## non-crystalline InGaZnO4 formed by cooling at 270 kelvin per picosecond, Ga atom (neighbours O at 1.80, 1.88 and 1.89 Å; H at 1.61 Å; nearest metal Zn at 2.88 Å; 1.61 Å from the defect) at an O vacancy holding one H (charge +1; as H on metal; the missing O was bonded to 1 In and 2 Ga; nearest metals Ga at 1.8 Å, Ga at 2.0 Å, In at 2.5 Å, In at 3.2 Å and Zn at 3.2 Å)
r²SCAN results
remark: not checked against measurements; a learned potential made the glass; includes a lasting rearrangement of the glass; without the cell's charged background, about 0.2 eV higher per unit of positive charge; with the core hole its sign may differ
Ga 1s XPS binding energy shift (initial-state approximation) referenced to the mean of all Ga sites in the defect-free film: 0.88 eV
initial-state ΔBE(Ga 1s) vs. the same atom without the defect: 0.60 eV